First-principles data

formula  symmetry  system  functional  remark  result  measured
ZrSi2  Cmcm  (111) surface  r²SCAN  -  WF 4.00 eV  ZrSi2 (Cmcm): work function 3.95 eV
spinel NiRh2S4  -  -  r2SCAN+rVV10  -  total magnetic moment per atom 0.00 μB per atom  -
LaPtSn2  Immm, no. 71  -  r2SCAN+rVV10  -  calculated E_g 0.00 eV  -
Cu2AlBSe4  I-4, no. 82  -  the study of doping limits (r2SCAN, against HSE06's band edges)  -  n-type doping limit (E_CBM − E_F) 1.80 eV; E_pin(p-type) − E_VBM -0.42 eV; lower of the two doping limits, each measured into the gap from its band edge -0.42 eV  -
CdCr2SeS3  Imm2, no. 44  -  r2SCAN+rVV10  -  incompressibility 88 GPa  -
Ba8Ti3Nb4O24  P3m1  (11-20) surface  HSE06, as a correction to r2SCAN+rVV10  a learned potential puts a cut that couldn't be used 0.31 J/m² lower  E_vac − E_VBM (HSE06) 7.02 eV; HSE06 electron affinity 3.45 eV  -
PtSnS  P213, no. 198  -  HSE06  -  hole Fermi surface complexity factor (HSE06) 6.5; m_h* in the lightest direction (HSE06) 0.35 m_0; largest eigenvalue of the HSE06 hole effective mass tensor 0.35 m_0; minimum vertical separation between the two highest valence bands near the VBM (HSE06) 0.34 eV; assured N_v*K* for holes (HSE06) 6.5; assured hole DOS mass m_dh calculated with the HSE06 hybrid functional 1.22 m_0  -
β-indium(II) selenide  P63/mmc, no. 194  -  r2SCAN+rVV10  -  energy of exfoliation 15.3 meV/Å^2  -